Q: What does LAK with a full core hole on r2SCAN geometries give for an O atom (neighbours Ga at 1.87 Å (which has 4 O), Ga at 2.04 Å (4 O), In at 2.16 Å (4 O); 1.81 Å from the defect) at an O vacancy (charge +2; the missing O was bonded to 3 In and 1 Ga; nearest metals Ga at 2.1 Å, In at 2.3 Å, In at 2.6 Å, In at 2.6 Å and Ga at 3.3 Å) in amorphous InGaZnO4 with a low mass density of 5.53 g cm⁻³ (remark: such values missed their lab check; a learned potential made the glass; includes a lasting rearrangement of the glass)?
A: The O K-edge NEXAFS onset shift referenced to the same atom without the defect is -0.12 eV and the O K-edge XAS spectral centroid relative to that of the same atom in the absence of the defect is -0.39 eV.

Q: What does RPBE-D3//r2SCAN+rVV10 give for H2S on am-SiO2 with a surface OH concentration of 4.1×10¹⁴ cm⁻² (adsorbed as the whole molecule, 0.69 per square nanometre) (remark: the same calculation in r2SCAN+rVV10 missed its lab check; one small patch, and a learned potential made the glass; the surface is metastable, as it has a lower form)?
A: The E_ad (negative values indicate attraction to the surface) is -0.51 eV.